Relaxed structures from a DFT study of Cr on Al's site at the threading screw (c-type) dislocation in AlN (P63mc)

They can include metastable forms and reference structures, such as a clean host or a free molecule. Learned potentials proposed many of the starting structures, and made any amorphous part.

The defect in the dipole's cell (Al335CrN336, charge +1, net moment 2 μB), relaxed in r2SCAN:
672
Lattice="17.0646 -18.8737 2.4891 20.2065 18.8737 -2.4891 0 0 9.9566" pbc="T T T"
N 26.646 11.683 -1.416
N 17.379 11.673 -1.333
N 15.843 14.329 -1.321
N 20.46 11.693 -1.208
N 23.553 11.696 -1.236
N 18.912 14.405 -1.107
N 22.008 14.405 -1.054
Al 14.23 9.887 -1.024
Al 26.67 9.885 -0.869
Al 15.8 7.221 -0.825
Al 17.352 9.881 -0.767
Al 15.798 12.536 -0.828
N 20.452 17.109 -0.804
Al 25.107 7.2 -0.738
Al 20.452 9.888 -0.654
Al 23.558 9.893 -0.689
Al 25.12 12.581 -0.676
Al 17.344 4.503 -0.555
Al 18.898 7.189 -0.646
Al 22.003 7.193 -0.617
Al 18.901 12.583 -0.627
Al 22.009 12.586 -0.576
Al 20.447 4.497 -0.462
Al 23.558 4.498 -0.511
Al 17.342 15.266 -0.526
Al 20.456 15.276 -0.396
Al 18.899 1.808 -0.228
Al 22.005 1.806 -0.215
N 4.915 4.509 -0.112
N 31.174 1.804 0.027
Al 23.515 -0.886 0.123
Al 1.806 0.884 0.082
Al 4.902 0.885 0.085
Al 35.965 0.878 0.121
N 7.982 4.619 0.093
Al 14.118 -0.923 0.199
Al 7.943 0.93 0.246
Al 32.785 0.881 0.236
N 9.336 2.078 0.171
N 32.825 4.494 0.226
Al 26.55 -0.94 0.319
N 9.6 7.212 0.4
Al 15.769 -3.581 0.495
Al 25.074 -3.6 0.534
Al 6.457 3.598 0.477
N 11.158 9.899 0.544
N 11.069 -4.504 0.601
N 11.16 4.507 0.586
N 29.782 -4.496 0.676
Al 29.673 -1.478 0.708
Al 11.064 1.501 0.672
N 29.731 4.489 0.711
Al 12.668 -3.529 0.825
Al 7.981 6.352 0.805
N 12.711 7.208 0.758
Al 26.602 -6.342 0.896
Al 31.318 3.497 0.864
Al 9.45 3.775 0.879
N 28.193 7.187 0.893
N 14.259 9.903 0.878
Al 28.071 -3.761 0.963
N 12.874 1.962 1.037
N 26.635 9.876 1.031
N 7.98 -4.486 1.055
N 31.486 -1.946 1.093
N 26.61 4.505 1.138
N 14.282 4.554 1.096
N 15.817 7.212 1.076
N 17.362 9.9 1.132
N 15.808 12.602 1.067
Al 11.134 -6.284 1.181
N 9.565 -1.735 1.219
Al 11.119 6.306 1.165
N 25.078 7.195 1.157
N 20.45 9.897 1.246
N 23.54 9.899 1.211
N 25.093 12.596 1.226
Al 9.575 -8.988 1.325
Al 29.74 -6.298 1.27
N 4.903 -4.475 1.344
N 28.151 1.792 1.308
N 17.345 4.473 1.345
Al 29.787 6.287 1.291
N 18.9 7.183 1.254
N 21.992 7.186 1.284
Al 12.673 9 1.317
N 18.906 12.61 1.272
N 21.998 12.605 1.323
N 20.44 4.473 1.439
N 23.537 4.479 1.391
N 17.352 15.317 1.368
Al 9.568 -3.615 1.509
N 6.432 -1.774 1.524
Al 28.224 8.986 1.473
Al 14.222 11.69 1.473
N 20.45 15.306 1.502
Al 8.019 -6.298 1.553
Al 31.327 -3.672 1.619
N 34.402 -1.747 1.618
N 15.769 1.747 1.58
N 25.061 1.779 1.584
Al 12.704 3.682 1.557
Al 28.191 3.66 1.606
Al 14.236 6.344 1.574
Al 15.786 9.006 1.62
N 3.352 -1.768 1.663
N 18.878 1.767 1.673
N 21.982 1.77 1.686
Al 26.652 6.316 1.65
Al 25.101 8.992 1.723
Al 17.342 11.686 1.745
Al 26.654 11.655 1.667
Al 15.774 14.381 1.731
Al 17.332 6.296 1.813
Al 18.893 8.988 1.799
Al 21.998 8.992 1.836
Al 23.554 11.687 1.842
Al 6.471 -3.608 1.913
Al 15.77 3.605 1.915
Al 20.441 6.293 1.915
Al 23.547 6.298 1.868
Al 20.447 11.687 1.868
N 17.302 -0.932 1.993
N 20.424 -0.925 1.987
N 23.527 -0.93 2.027
N 1.8 0.925 1.982
N 4.903 0.931 1.99
N 35.957 0.932 2.017
Al 25.095 3.613 1.975
Al 18.888 14.383 1.97
Al 22.003 14.38 2.023
Al 3.361 -3.599 2.071
N 14.094 -0.979 2.119
N 7.947 0.942 2.111
Al 18.879 3.599 2.078
Al 21.987 3.601 2.096
Al 32.772 -0.971 2.231
Al 7.886 -0.885 2.219
N 26.566 -0.933 2.177
Al 10.674 -0.716 2.201
Al 29.394 0.818 2.159
Al 14.135 0.945 2.188
N 32.787 0.965 2.161
N 18.868 -14.376 2.328
N 18.872 -3.613 2.262
N 21.988 -3.612 2.284
Al 4.897 -0.909 2.331
Al 17.313 0.908 2.338
Al 26.52 0.89 2.28
Al 20.444 17.069 2.267
N 15.742 -14.379 2.424
N 20.43 -6.296 2.442
N 15.753 -3.62 2.39
N 25.1 -3.617 2.439
Al 1.804 -0.909 2.369
N 29.57 -0.901 2.44
Al 35.96 -0.91 2.362
Al 20.425 0.908 2.374
Al 23.518 0.909 2.369
N 10.976 1 2.434
N 6.475 3.623 2.382
N 17.314 -11.691 2.514
N 20.427 -11.679 2.483
N 18.874 -8.991 2.52
N 17.319 -6.302 2.493
N 23.547 -6.3 2.541
N 23.525 -11.643 2.603
N 15.765 -9.006 2.634
N 21.982 -8.976 2.554
N 14.198 -11.685 2.698
N 25.103 -8.988 2.736
N 14.209 -6.342 2.692
N 12.639 -3.683 2.73
Al 15.741 -1.769 2.729
Al 18.867 -1.783 2.668
Al 21.974 -1.784 2.689
Al 3.358 1.783 2.669
N 9.554 3.7 2.738
N 8.027 6.33 2.705
N 26.653 -6.309 2.796
N 28.187 -3.657 2.825
Al 25.057 -1.785 2.822
Al 6.438 1.788 2.77
Al 34.426 1.769 2.78
N 31.29 3.645 2.842
Al 17.323 -15.296 2.87
Al 20.425 -15.294 2.85
N 12.643 -8.996 2.89
Al 20.428 -4.479 2.917
Al 14.219 -15.304 3.039
Al 18.88 -12.597 3.031
N 11.08 -11.683 3.006
Al 17.328 -4.48 2.968
Al 23.53 -4.483 3.007
Al 9.494 1.854 3.042
Al 4.912 4.488 2.963
Al 15.778 -12.598 3.136
Al 21.974 -12.585 3.077
Al 17.336 -9.899 3.145
Al 20.429 -9.886 3.107
Al 18.882 -7.185 3.072
Al 21.977 -7.176 3.101
N 11.086 -6.304 3.082
Al 28.144 -1.803 3.105
N 11.16 6.282 3.066
Al 23.517 -9.867 3.223
N 9.537 -8.992 3.224
Al 15.792 -7.206 3.195
N 29.781 -6.267 3.171
Al 14.243 -4.539 3.177
Al 7.979 4.527 3.224
N 29.742 6.294 3.196
N 12.711 8.978 3.217
Al 14.232 -9.892 3.328
Al 25.074 -7.191 3.282
Al 26.608 -4.504 3.298
Al 12.727 -1.959 3.316
Cr 31.39 1.922 3.313
Al 32.939 4.538 3.277
Al 12.673 -12.589 3.384
N 9.425 -3.725 3.379
N 28.194 8.99 3.373
N 14.267 11.68 3.371
Al 26.635 -9.873 3.474
Al 12.681 -7.201 3.479
N 7.959 -6.331 3.453
N 31.31 -3.515 3.522
N 12.671 3.525 3.455
N 28.064 3.746 3.474
N 14.251 6.275 3.469
Al 9.568 7.197 3.471
N 15.81 8.98 3.518
Al 11.126 -9.893 3.629
Al 28.188 -7.182 3.586
N 26.606 6.341 3.551
N 25.08 9 3.623
Al 11.126 9.893 3.623
N 17.371 11.68 3.64
N 26.637 11.671 3.568
N 15.844 14.38 3.615
Al 11.102 -4.512 3.666
Al 11.076 4.5 3.683
N 17.349 6.269 3.712
N 18.907 8.976 3.698
N 21.997 8.986 3.737
N 23.549 11.702 3.742
Al 9.569 -7.206 3.84
Al 29.706 -4.486 3.766
N 6.429 -3.576 3.823
N 10.965 -1.373 3.798
N 29.639 1.45 3.826
N 15.787 3.562 3.805
Al 29.71 4.533 3.798
N 20.445 6.273 3.815
N 23.535 6.28 3.77
Al 12.664 7.193 3.848
N 20.457 11.694 3.77
N 25.072 3.58 3.886
N 18.912 14.402 3.873
N 22.011 14.407 3.924
N 3.34 -3.571 3.971
N 18.886 3.572 3.976
N 21.982 3.572 3.995
Al 28.212 7.213 3.963
Al 14.227 9.885 3.957
N 7.905 -0.867 4.067
N 14.127 0.864 4.102
N 26.557 0.877 4.129
Al 14.198 4.488 4.15
Al 26.661 9.882 4.113
Al 15.796 12.566 4.129
Al 7.969 -4.593 4.171
Al 9.289 -2.054 4.202
N 4.881 -0.876 4.231
N 32.772 -0.853 4.15
N 17.31 0.875 4.231
Al 15.776 7.191 4.153
Al 25.083 7.228 4.242
Al 17.341 9.88 4.207
N 20.468 17.108 4.168
N 1.792 -0.877 4.268
N 35.949 -0.871 4.256
N 20.428 0.879 4.272
N 23.521 0.877 4.268
Al 12.46 1.765 4.258
Al 27.906 2.078 4.273
Al 26.589 4.609 4.259
Al 18.884 7.187 4.329
Al 20.445 9.888 4.324
Al 23.549 9.902 4.291
Al 25.118 12.585 4.303
Al 4.902 -4.501 4.422
Al 31.16 -1.805 4.37
Al 17.313 4.493 4.42
Al 21.99 7.196 4.362
Al 18.899 12.58 4.351
Al 22.006 12.588 4.402
Al 20.429 4.497 4.516
Al 23.531 4.505 4.469
Al 17.35 15.266 4.454
N 15.808 -1.826 4.625
N 18.898 -1.812 4.567
N 22.015 -1.81 4.591
Al 34.366 -1.804 4.647
N 3.382 1.81 4.569
Al 15.708 1.802 4.599
Al 20.461 15.276 4.579
Al 3.348 -1.807 4.747
Al 6.434 -1.807 4.661
N 25.161 -1.806 4.725
N 6.519 1.81 4.672
Al 18.861 1.805 4.743
Al 25.062 1.809 4.712
N 34.46 1.827 4.669
N 17.316 -15.262 4.77
N 20.428 -15.261 4.751
N 20.447 -4.498 4.818
Al 21.974 1.807 4.769
N 14.2 -15.258 4.936
N 18.878 -12.578 4.931
N 17.335 -4.509 4.868
N 23.574 -4.497 4.91
N 9.701 1.858 4.899
N 4.941 4.5 4.866
N 15.762 -12.578 5.035
N 21.988 -12.568 4.978
N 17.33 -9.898 5.045
N 20.438 -9.882 5.008
N 18.887 -7.195 4.972
N 22 -7.184 5.002
N 28.382 -1.815 4.986
N 23.547 -9.87 5.122
N 15.789 -7.231 5.094
N 14.269 -4.617 5.073
N 12.914 -2.076 5.15
Al 17.35 -0.884 5.065
Al 20.447 -0.885 5.064
Al 23.564 -0.883 5.111
Al 1.828 0.884 5.061
Al 4.939 0.882 5.074
Al 36.009 0.881 5.098
N 31.544 2.075 5.15
N 8.06 4.517 5.114
Al 17.323 -17.092 5.172
N 14.21 -9.884 5.226
N 25.117 -7.194 5.179
N 26.7 -4.501 5.189
Al 14.308 -0.927 5.225
Al 26.763 -0.924 5.24
Al 8.132 0.924 5.176
Al 32.97 0.906 5.231
N 32.91 4.602 5.164
N 12.649 -12.555 5.278
Al 18.892 -3.579 5.341
Al 18.881 -14.394 5.405
N 26.672 -9.883 5.373
N 12.651 -7.209 5.382
Al 21.997 -3.58 5.361
N 9.613 7.197 5.369
Al 15.787 -14.394 5.501
N 11.094 -9.895 5.531
N 28.24 -7.194 5.484
Al 20.438 -6.277 5.52
Al 15.794 -3.596 5.456
Al 25.106 -3.58 5.53
Al 6.482 3.581 5.471
N 11.159 9.886 5.523
Al 17.338 -11.696 5.592
Al 20.43 -11.686 5.561
Al 18.887 -8.985 5.597
Al 21.98 -8.974 5.634
Al 17.343 -6.287 5.567
Al 23.541 -6.277 5.622
N 11.09 -4.505 5.565
Al 11.185 -1.498 5.65
N 11.181 4.502 5.577
Al 23.517 -11.667 5.69
Al 15.799 -9.004 5.713
N 9.54 -7.202 5.74
N 29.82 -4.496 5.66
Al 29.808 1.499 5.709
N 29.735 4.502 5.678
N 12.707 7.192 5.745
Al 14.241 -11.675 5.768
Al 25.085 -8.982 5.814
Al 14.271 -6.349 5.785
Al 9.582 3.529 5.801
Al 8.021 6.296 5.776
Al 26.646 -6.287 5.867
Al 12.801 -3.772 5.859
Al 28.22 -3.523 5.878
N 28.19 7.206 5.864
N 14.262 9.883 5.855
Al 12.682 -8.995 5.968
N 9.375 -1.96 6.015
Al 31.443 3.777 5.957
N 14.269 4.485 6.032
N 15.811 7.188 6.049
N 26.645 9.9 6.013
N 15.847 12.543 6.029
Al 11.13 -11.678 6.094
Al 11.132 -6.301 6.146
N 7.968 -4.551 6.075
N 28.019 1.968 6.083
N 25.077 7.214 6.142
N 17.37 9.875 6.106
N 12.684 1.735 6.198
N 26.606 4.558 6.161
Al 11.116 6.285 6.155
N 18.903 7.176 6.231
N 20.454 9.893 6.225
N 23.543 9.907 6.191
N 25.105 12.608 6.202
Al 9.577 -8.989 6.301
Al 29.74 -6.283 6.26
N 4.902 -4.468 6.322
N 31.362 -1.766 6.273
N 17.345 4.475 6.323
Al 29.779 6.314 6.269
N 21.995 7.186 6.263
Al 12.675 8.986 6.295
N 18.917 12.598 6.252
N 22.007 12.606 6.302
N 20.446 4.471 6.417
N 23.541 4.475 6.369
Al 14.238 11.668 6.439
N 17.38 15.301 6.363
Al 9.546 -3.678 6.536
N 34.45 -1.767 6.549
N 15.818 1.774 6.504
Al 12.681 3.617 6.487
Al 14.23 6.298 6.528
Al 28.229 9.002 6.453
N 20.471 15.305 6.478
Al 8.013 -6.338 6.555
Al 31.324 -3.646 6.574
N 3.368 -1.764 6.648
N 6.479 -1.745 6.557
N 25.115 1.749 6.609
N 18.897 1.769 6.644
Al 28.174 3.684 6.627
Al 15.788 8.986 6.593
Al 26.678 11.69 6.645
N 22.003 1.767 6.669
Al 26.652 6.351 6.652
Al 25.107 9.01 6.705
Al 17.363 11.652 6.723
Al 15.847 14.279 6.732
Al 17.335 6.293 6.791
Al 23.552 6.298 6.846
Al 18.9 8.978 6.777
Al 22.004 8.992 6.814
Al 20.459 11.683 6.848
Al 23.566 11.695 6.82
Al 6.477 -3.602 6.893
Al 15.777 3.608 6.892
Al 20.445 6.29 6.893
Al 18.916 14.372 6.95
N 17.348 -0.931 6.971
N 20.453 -0.925 6.965
N 23.574 -0.931 7.006
N 1.823 0.926 6.962
N 4.945 0.933 6.969
N 35.987 0.932 7.001
Al 25.104 3.607 6.955
Al 22.022 14.381 7.001
N 17.334 -17.061 7.071
Al 3.366 -3.596 7.053
N 14.303 -0.942 7.09
N 8.154 0.978 7.096
N 32.925 0.962 7.102
Al 18.886 3.6 7.052
Al 21.995 3.599 7.077
N 18.889 -3.613 7.242
N 26.78 -0.976 7.157
Al 8.114 -0.943 7.165
Al 32.984 -0.882 7.236
Al 30.156 -0.783 7.172
Al 11.577 0.715 7.182
Al 14.364 0.885 7.199
Al 26.732 0.938 7.228
N 18.884 -14.375 7.306
N 22.003 -3.614 7.261
Al 1.821 -0.908 7.348
Al 4.935 -0.907 7.314
Al 35.996 -0.911 7.34
Al 17.352 0.91 7.312
Al 20.48 17.066 7.252
N 15.77 -14.367 7.4
N 20.439 -6.298 7.42
N 15.777 -3.623 7.362
N 25.122 -3.618 7.424
N 11.273 -1.002 7.414
Al 20.445 0.908 7.351
Al 23.556 0.907 7.351
N 29.962 0.943 7.404
N 6.495 3.62 7.367
N 17.326 -11.685 7.492
N 20.439 -11.683 7.462
N 18.882 -8.992 7.498
N 21.992 -8.986 7.533
N 17.329 -6.304 7.469
N 23.554 -6.3 7.521
N 23.549 -11.675 7.586
N 15.776 -8.995 7.613
Al 18.895 -1.783 7.65
Al 3.382 1.783 7.644
N 14.223 -11.651 7.668
N 25.107 -9 7.711
N 14.226 -6.328 7.686
N 12.697 -3.699 7.718
Al 22 -1.784 7.664
Al 6.509 1.77 7.705
N 9.611 3.682 7.706
N 8.039 6.339 7.667
Al 20.442 -15.295 7.829
N 26.663 -6.335 7.757
N 28.234 -3.682 7.778
Al 15.813 -1.787 7.75
Al 25.124 -1.772 7.758
Al 34.455 1.781 7.783
N 31.338 3.658 7.815
Al 17.341 -15.294 7.85
N 12.648 -8.986 7.868
Al 17.342 -4.485 7.943
Al 20.44 -4.481 7.895
Al 4.922 4.48 7.945
Al 14.252 -15.282 8.013
Al 18.889 -12.596 8.01
N 11.092 -11.67 7.995
N 11.091 -6.279 8.047
Al 23.541 -4.481 7.988
Al 12.758 -1.853 8.021
Al 15.791 -12.586 8.112
Al 21.985 -12.594 8.059
Al 17.342 -9.895 8.125
Al 20.435 -9.89 8.086
Al 18.889 -7.186 8.05
Al 21.984 -7.182 8.079
Al 31.374 1.805 8.102
N 11.164 6.302 8.057
Al 23.528 -9.887 8.199
N 9.541 -8.973 8.202
Al 15.803 -7.2 8.182
N 29.785 -6.298 8.162
Al 14.273 -4.523 8.204
Al 26.628 -4.537 8.229
Al 8.007 4.539 8.153
N 29.74 6.272 8.167
N 12.713 8.988 8.194
Al 14.244 -9.871 8.309
Al 25.079 -7.203 8.252
Al 9.523 1.96 8.294
Al 32.922 4.507 8.285
N 14.268 11.677 8.341
Al 12.716 -12.528 8.378
Al 26.637 -9.889 8.45
N 8 -6.272 8.45
N 31.448 -3.728 8.439
N 9.579 -3.523 8.434
Al 28.132 -1.963 8.363
N 12.824 3.723 8.357
N 14.291 6.329 8.429
N 28.198 8.978 8.353
Al 12.685 -7.19 8.453
N 28.205 3.536 8.526
N 26.645 6.285 8.545
Al 9.568 7.199 8.454
N 15.821 8.996 8.494
Al 11.129 -9.877 8.611
Al 28.188 -7.197 8.569
Al 11.147 4.514 8.643
N 25.094 8.986 8.602
Al 11.123 9.886 8.601
Al 11.175 -4.496 8.664
Al 29.768 -4.512 8.733
N 17.362 6.278 8.694
N 23.547 6.273 8.745
N 18.915 8.976 8.678
N 22.004 8.983 8.715
Al 9.587 -7.185 8.831
N 6.462 -3.56 8.784
N 29.901 -1.376 8.81
N 11.284 1.371 8.778
N 15.819 3.575 8.802
N 25.096 3.566 8.847
Al 29.81 4.494 8.76
N 20.456 6.272 8.793
Al 12.68 7.207 8.814
N 3.362 -3.57 8.952
N 14.344 0.866 9.047
N 18.907 3.572 8.952
N 22.001 3.572 8.976
Al 28.229 7.195 8.952
Al 8.052 -4.483 9.129
N 8.124 -0.864 9.079
N 32.971 -0.856 9.088
N 26.721 0.864 9.144
Al 14.28 4.594 9.148
Al 31.579 -2.046 9.231
Al 9.793 -1.761 9.234
N 1.821 -0.878 9.247
N 4.939 -0.874 9.207
N 36 -0.876 9.239
N 17.367 0.876 9.211
N 23.562 0.875 9.244
Al 12.961 2.055 9.181
Al 26.663 4.509 9.213
N 20.453 0.878 9.25
Al 4.934 -4.489 9.398
Al 28.292 1.821 9.369
N 3.353 1.812 9.543
Al 6.542 -1.799 9.577
N 18.867 -1.81 9.55
N 21.979 -1.813 9.563
N 6.442 1.827 9.601
Al 15.814 1.808 9.641
Al 25.139 1.806 9.638
N 20.44 -15.261 9.728
Al 3.388 -1.804 9.718
N 15.729 -1.811 9.652
N 25.063 -1.827 9.652
Al 34.453 -1.81 9.675
N 34.365 1.802 9.689
N 17.325 -15.26 9.75
N 17.308 -4.501 9.846
N 20.43 -4.499 9.796
N 14.215 -15.255 9.912
N 18.879 -12.576 9.91
N 23.542 -4.509 9.888
N 12.548 -1.859 9.879
N 15.765 -12.573 10.012
N 21.991 -12.575 9.958
N 17.322 -9.889 10.024
N 20.433 -9.884 9.987
N 18.875 -7.192 9.952
N 21.987 -7.19 9.978
Al 20.423 -0.886 10.042
N 23.539 -9.88 10.097
N 15.764 -7.202 10.079
N 26.611 -4.61 10.127
N 14.189 -4.519 10.095
Al 17.311 -0.882 10.054
Al 17.34 -17.09 10.154
N 14.207 -9.881 10.209
N 25.089 -7.226 10.152
N 27.952 -2.072 10.189
N 12.662 -12.564 10.276
Al 18.874 -3.579 10.319
Al 21.977 -3.581 10.34
Al 18.888 -14.393 10.383
N 26.667 -9.885 10.352
N 12.636 -7.201 10.351
Al 15.789 -14.389 10.478
Al 20.432 -11.688 10.539
N 11.091 -9.894 10.509
N 28.224 -7.203 10.471
Al 20.428 -6.277 10.498
Al 17.337 -11.691 10.57
Al 18.882 -8.983 10.576
Al 21.975 -8.977 10.61
Al 17.33 -6.279 10.55
Al 23.527 -6.287 10.596
Al 23.52 -11.672 10.66
Al 15.788 -8.988 10.693
N 9.543 -7.196 10.728
Al 14.244 -11.676 10.757
Al 25.072 -9 10.792
Al 14.229 -6.295 10.758
Al 12.679 -8.986 10.946
Al 11.129 -11.683 11.066
N 17.303 -17.064 12.053
